Calculated properties

## Ca4Sb2S in I-42d, +1% biaxial strain in the (001) plane
HSE results
theoretical lowest direct bandgap: 1.813 eV
E_strained − E_unstrained: 1.614 meV per atom
mean in-plane stress (negative in compression): 0.918 GPa